## bare NiAl (110) substrate, O atom (bonded to C, and to Al of the surface) of intact adsorbed CF3COOH, adsorption density 1.08 nm⁻²
PBEsol ΔSCF on r2SCAN+rVV10 geometries results
remark: not checked against measurements
core-level O 1s binding-energy shift (relative to O bonded to C in gaseous CF3COOH, after adding the adsorbate-free surface's work function): -3.72 eV

## gas-phase adduct of Ni(PF3)3 with HCl preceding oxidative addition to form NiHCl(PF3)3, spin multiplicity 1
ωB97X-D3(BJ) results
entropy at 298 K and 1 bar relative to the separated reactants: -126.1 J/(mol K)
total Hirshfeld charge on the first reactant's atoms: -0.21 e

## non-crystalline SiO2 carrying 4.1 OH per nm² of surface, F atom (bonded to Si of the surface; one of 2 alike) of reacted NF3 (split into FNO (with O from the slab, with no bond to the surface) and 2 × F (on Si)), adsorption density 0.69 nm⁻²
HSE06 ΔSCF on r2SCAN+rVV10 geometries results
remark: its lab check passed, but had no case like this; one small patch, and a learned potential made the glass; the surface is metastable, as it has a lower form; other products may be lower
core-level F 1s binding energy (from the vacuum level of the adsorbate-free surface, calibrated to one measured line): 692.73 eV

## Ta_2 cluster on 1L-MoS2, adsorbed without reacting with the surface
r2SCAN+rVV10 results
remark: this method missed its lab check; a much lower form may have been missed; rests on an intact structure that is metastable against reacting with the surface; the heaped form may be barely stable, or a saddle
energy of the heaped or upright form less the flat-lying form: 1.35 eV

## free pair of neutral sodium and molybdenum atoms, lowest-energy electronic solution found, head-on encounter, energy as ECM
scalar-relativistic MP2 results
remark: not checked against measurements
distance of closest approach (at 10 eV): 1.567 Å
distance of closest approach (at 30 eV): 1.267 Å
distance of closest approach (at 100 eV): 0.957 Å
distance of closest approach (at 300 eV): 0.700 Å
distance of closest approach (at 1000 eV): 0.4889 Å
distance of closest approach (at 3000 eV): 0.3199 Å

## β-Si3N4, complex formed by substitutional O on the N site and substitutional C on the N site, charge 0, N position with CN 3 and d(N–Si) = 1.73–1.74 Å, plus N position with CN 3 and d(N–Si) = 1.73 Å
r2SCAN results
Bader charge of Si (one atom 1.1 Å from the defect's centre): 3.00 e
Bader charge of Si (one atom 2.0 Å from the defect's centre): 3.09 e
Bader charge of N (mean over 2 atoms 2.5 Å from the defect's centre): -2.32 e
Bader charge of Si (mean over 2 atoms 2.7 Å from the defect's centre): 3.02 e
Bader charge of Si (one atom 3.1 Å from the defect's centre): 3.10 e
Bader charge of N (one atom 3.2 Å from the defect's centre): -2.31 e

## gaseous IrCp(NMe3), name: (cyclopentadienyl)(trimethylamine)iridium
ωB97X-D3(BJ) results
shortest Ir-C distance (center to ligand): 2.165 Å
longest Ir-C distance (center to ligand): 2.300 Å
Ir-N distance: 2.148 Å
Cp-Ir-N angle: 145 degrees

## TiN(001)/HfO2(010)/TiN(001) heterostructure with HfO2 in the monoclinic phase, O atom (bonded to 3 Hf at 2.01 to 2.25 Å; 2.8 Å from the defect's centre; 3.0 Å into the monoclinic HfO2(010) from the electrode's outer plane) at a Ti vacancy (in the electrode's outer plane) in a stack
r2SCAN ΔSCF results
remark: atoms' shifts narrowly missed their lab check; one small model of the interface; the stack has a lower, rebuilt form; the oxide's binding energies are probably too high
core-level O 1s binding energy (from the Fermi level, calibrated to one measured line): 530.25 eV

## BaF2 (111) surface, reaction Ba* + 2 F* + Al(CH3)3(g) → Ba vacancy + BaF(CH3)(g) + AlF(CH3)2(g) at a top Ba atom (originally bonded to 7 F), 1.48 nm² surface cell
rev-vdW-DF2//r2SCAN+rVV10 results
remark: r2SCAN+rVV10 missed its lab check on which materials etch
overall reaction energy per atom removed: 6.24 eV

## indium gallium oxide (amorphous, 3 In per 1 Ga), Ga atom (with a share of the trapped electrons; neighbours O at 1.85, 1.89 and 1.90 Å; nearest metal In at 2.50 Å; 2.46 Å from the defect) at interstitial H (charge -1; as a hydroxyl; nearest metals Ga at 2.5 Å, Ga at 2.5 Å, In at 2.5 Å, In at 2.6 Å and In at 2.7 Å)
r2SCAN results
remark: a learned potential made the glass; metals trap two of the electrons, and in HSE06 such forms are almost never as stable as charge +1
gain of s electrons in the atom's sphere (relative to the same atom without the defect): 0.11

## gaseous InH3(py), name: trihydrido(pyridine)indium
PBE0-D3(BJ)//ωB97X-D3(BJ) results
remark: not checked against measurements
vertical ionization energy: 9.02 eV
adiabatic ionization energy (the cation is in loosely held pieces): 7.21 eV
vertical electron affinity: 0.23 eV
adiabatic electron affinity: 0.65 eV
anion vertical detachment energy: 0.92 eV

## am-Zr41Si11N48, non-spin-polarized, neighbour cutoff = sum of covalent radii + 0.45 Å
r2SCAN results
remark: a learned potential made the glass
mean N-Si distance: 1.75 Å
mean Si-Si distance: 2.48 Å
mean N-Zr distance: 2.23 Å
mean Si-Zr distance: 2.91 Å
mean Zr-Zr distance: 3.46 Å

## elementary step SiH2OC(CH3)(CHC(CH3)(O))* → acac* + SiH2* over the Ni/Si-terminated NiSi(111) slab, acac: acetylacetonate
harmonic transition-state theory on rev-vdW-DF2 results
remark: this method missed its lab check on barriers; a lower path, on which other bonds change too, may exist
log10 of the forward rate constant in s⁻¹ (200 °C): 3.5
log10 of the forward rate constant in s⁻¹ (300 °C): 5.3
log10 of the forward rate constant in s⁻¹ (400 °C): 6.7
log10 of the backward rate constant in s⁻¹ (300 °C, per site at unit coverages): 3.6

## SF4 on mono-Cl-terminated Si(100)-(2×1), both dimer atoms carrying one Cl each, undissociated, 0.85 molecules/nm²
r2SCAN+rVV10 results
remark: at best metastable, as a reacted form is lower in r2SCAN+rVV10
shortest nonbonded distance from adsorbate S to surface Cl: 3.68 Å
largest change in S-F bond length on adsorption: 0.106 Å

## 4H-SiC (space group P6₃mc) with 1.56% of the Si atoms replaced by Sn (7.6×10²⁰ cm⁻³), neutral dopant in a periodic supercell, hexagonal site with 4 C neighbors, undoped r2SCAN lattice parameters, 3m site symmetry, without SOC
HSE06 on r2SCAN geometries results
remark: not checked against measurements; another form is close in energy, and other methods may prefer it
dopant scattering potential for electrons (rms matrix element times cell volume, between states 1.18 Å⁻¹ apart and 0.00 eV from the band edge): 10 eV Å³

## aqueous species MoCl3(OH)(H2O)2⁻, S = 3/2 state in an octahedral environment
B3LYP-D4/C-PCM with no outer waters results
highest harmonic wavenumber: 3807 cm-1

## clean Ru(0001) single-crystal surface, ordered monolayer of the phosphonic acid C12H24F3O3P (R-PO(OH)2 → RPO3H* + ½ H2, R = 12,12,12-trifluorododecyl), 3.97 molecules/nm², 1 per cell
r2SCAN+rVV10 on rev-vdW-DF2 geometries results
remark: not checked against measurements
reaction energy per molecule (from the uncoated surface and the gas, negative if favourable): -3.36 eV
work function of the uncoated surface: 5.17 eV

## amorphous In-Ga-Zn oxide (In:Ga:Zn = 4:1:1), Ga atom (bonded to 5 O; 3.44 Å from the defect) at interstitial H (charge +1; as a hydroxyl; nearest metals In at 2.7 Å, In at 2.8 Å, In at 2.9 Å, In at 3.0 Å and In at 3.1 Å)
HSE06 on r2SCAN geometries results
remark: such values missed their lab check; a learned potential made the glass; includes a lasting rearrangement of the glass
quadrupole coupling C_Q of ⁷¹Ga: 15.7 MHz

## the reaction HCHO* → HCO* + H* on Ir(111)
optB88-vdW//rev-vdW-DF2 results
remark: the same calculation in rev-vdW-DF2 missed its lab check; the saddle is mainly another motion than the bond's breaking
activation barrier from the adsorbed reactant: 0.20 eV
energy of the transition state relative to the gas-phase reactant: -0.83 eV

## R3m InGaZnO4 with 6.25% of the O atoms replaced by S (3.1×10²¹ cm⁻³), crystal with Ga and Zn in separate layers, periodic array of neutral dopants, site beside 1 Ga and 3 Zn, at the undoped r2SCAN lattice, site symmetry 3m, no spin-orbit coupling
r2SCAN results
remark: the same calculation in HSE06 missed its lab check; another form is close in energy, and other methods may prefer it
theoretical change in the band gap on doping (between the host-like band edges): -0.220 eV

## Si interstitial inside the layer of free-standing monolayer 2H-WSe2
HSE06 results
remark: the same atoms are lower as another defect; such sites, shapes and spins missed their lab check
net spin moment (charge -1): 1 μB
distance from the Si atom to its nearest neighbour, Se (charge -1): 2.24 Å
Bader charge of the Si atom (charge -1): 1.12 e

## LaTe3 in Cmcm, r2SCAN-relaxed structure, a < c < b
HSE06 results
remark: without dispersion, so weakly bound layers or chains may lie too far apart
ballistic conductance per area (across the (001) plane): 0.470 ×10¹⁵ S/m²
ballistic conductance per area (across the (100) plane): 0.470 ×10¹⁵ S/m²
ballistic conductance per area (across the (010) plane): 0.0217 ×10¹⁵ S/m²
ballistic conductance per area (across the (110) plane): 0.464 ×10¹⁵ S/m²
ballistic conductance per area (across the (101) plane): 0.391 ×10¹⁵ S/m²
ballistic conductance per area (across the (011) plane): 0.464 ×10¹⁵ S/m²

## gas-phase reaction AlH2Cp → AlH2 + Cp
r2SCAN+rVV10//PBE0-D3(BJ) results
remark: not checked against measurements
reaction enthalpy at 298 K: 325.7 kJ/mol

## Bi-site In in free-standing BiOCl single layer
dielectric-dependent range-separated hybrid r2SCAN results
remark: such values missed their lab check
transition level above valence band (0/-2): 3.98 eV
transition level below conduction band (0/-2): 0.95 eV
transition level relative to the vacuum level (0/-2): -4.83 eV

## gaseous Al(CH3CH(CH2)CH3)2F
PBE0-D3(BJ) results
Al-C distance (centre to ligand): 1.959 Å
Al-F distance (centre to ligand): 1.663 Å
intrinsic atomic orbital charge on the central Al: 1.29 e
Bader charge on the central Al: 2.35 e

## 3C-SiC, substitutional Cr on the C site, net charge +1, 3 unpaired e⁻, Cr relaxes off-site to a V-Cr_i-like complex, 1E20 defects/cc, no scattering by free electrons or holes
HSE06 (partly with r2SCAN force constants) + T-matrix and Boltzmann transport results
remark: the same calculation in r2SCAN missed its lab check on dopants that give free carriers; leaves out scattering by the defect's spin or reorientation; may not be converged in the phonon mesh
lattice thermal conductivity at 300 K (with only the defect's mass change): 299 W/(m K)

## Pd adatom on substrate-free graphene with a V2 (divacancy) defect, at the site where it adsorbs
r2SCAN+rVV10 results
Bader charge of Pd: 0.49 e
shortest Pd-C distance: 2.01 Å

## SnO2:Nb (P42/mnm, 6.25% of the Sn sublattice, [Nb] = 1.7×10²¹ cm⁻³), periodic dopants in charge state q = 0, undoped lattice parameters from r2SCAN, w/o SOC
TASK on r2SCAN geometries results
remark: not checked against measurements; dopant states pin the Fermi level, so the carrier count is an estimate
mean energy of the lowest majority-spin Nb d level in the conduction band (above the valence band edge): 3.11 eV
bottom of the lowest majority-spin Nb d level in the conduction band (above the valence band edge): 3.01 eV
top of the lowest majority-spin Nb d level in the conduction band (above the valence band edge): 3.16 eV
filling of the lowest majority-spin Nb d level in the conduction band: 95 %
share on Nb of the lowest majority-spin Nb d level in the conduction band: 76 %

## OH-terminated m-HfO2(-111) (terminal OH: 2.3 nm⁻², bridging OH: 2.3 nm⁻²), Cl atom (in C3H7Cl2Si; bonded to Si, and to Hf of the surface; one of 2 alike) of the adsorbed product of the step O-H* + Si(nPr)Cl3 → O-Si(nPr)Cl2* + HCl, adsorption density 0.76 nm⁻²
r2SCAN ΔSCF on r2SCAN+rVV10 geometries results
remark: its lab check passed, but had no case like this; the product may have lower forms
core-level Cl 2p3/2 binding energy (from the vacuum level of the adsorbate-free surface, calibrated to one measured line): 204.00 eV

## sapphire (Al2O3), Na interstitial, N_defect = 1e20 cm^-3, charge state +1, free-carrier scattering omitted
HSE06 (partly with r2SCAN force constants) + T-matrix and Boltzmann transport results
remark: the same calculation in r2SCAN missed its lab check on dopants that give free carriers; the defect's scattering is probably a little low
lattice thermal conductivity at 300 K (perpendicular to c): 31.9 W/(m K)
lattice thermal conductivity at 300 K (along c): 33.2 W/(m K)

## non-crystalline In2O3, O atom (bonded to 4 In; 3.68 Å from the defect) at interstitial H (charge +1; as a hydroxyl; nearest metals In at 2.9 Å, In at 2.9 Å, In at 2.9 Å, In at 3.1 Å and In at 3.1 Å)
LAK on r2SCAN geometries results
remark: such values missed their lab check; a learned potential made the glass
quadrupole coupling C_Q of ¹⁷O: -2.65 MHz

## B/Gd co-substituted wurtzite AlN with cation-site fractions of 8.33% B and 8.33% Gd, zero external stress, random alloy modelled by one Al40B4Gd4N48 SQS, no domain walls
LDA results
remark: the same calculation in r2SCAN+rVV10 missed its lab check
piezoelectric constant d33: 7.7 pm/V
piezoelectric constant d31: -3.2 pm/V
piezoelectric constant d15: -4.4 pm/V
piezoelectric constant d33,f of a clamped film (along c): 5.26 pm/V